Task: estimate the PET-OMAD-S (machine-learned potential) result for rhombohedral intermetallic Mg3PtPd8 [R-3m].
Answer: lowest optical phonon at the zone centre (negative if imaginary) -53.17 cm⁻¹

Task: estimate the SevenNet-l3i5 (machine-learned potential) result for tetragonal intermetallic CoNi2Ga [P4/mmm].
Answer: lowest optical phonon at the zone centre (negative if imaginary) 144.2 cm⁻¹

Q: What does SevenNet-0 (machine-learned potential) give for hexagonal scandium cobalt selenide (Sc6CoSe2) [P-62m]?
A: The lowest optical phonon at the zone centre (negative if imaginary) is 68.63 cm⁻¹.

Task: estimate the MACE-MPA-0 (machine-learned potential) result for orthorhombic intermetallic Ti3Ru5Al4 [Pmm2].
Answer: lowest optical phonon at the zone centre (negative if imaginary) -60.94 cm⁻¹

Q: What does GFN1-xTB (tight binding) give for Nb8Cu [I4/mmm]?
A: The lowest optical phonon at the zone centre (negative if imaginary) is 55.83 cm⁻¹.

Q: What does MACE-MPA-0 (machine-learned potential) give for tetragonal cobalt ruthenium nickel silicide (CoRu2Ni3Si6) [P4mm]?
A: The lowest optical phonon at the zone centre (negative if imaginary) is 76.42 cm⁻¹.

Task: estimate the BLYP result for tetragonal lithium silver aluminum selenide (LiAgAl2Se4) [I-42m].
Answer: lowest optical phonon at the zone centre (negative if imaginary) 57.79 cm⁻¹

Q: What does MACE-MPA-0 (machine-learned potential) give for Fe5RhCu2 [I4/mmm]?
A: The lowest optical phonon at the zone centre (negative if imaginary) is 92.14 cm⁻¹.